## Si(110) surface with each topmost Si atom bonded to one H atom, etch step (*Si)(*SiH)2Si• + HBr(g) → (*Si)(*SiH)2SiBr + H(g) (the dangling bond taking Br from HBr), cell area 1.25 nm²
r²SCAN+rVV10 results
r(Si–Br) (newly formed bond, product): 2.26 Å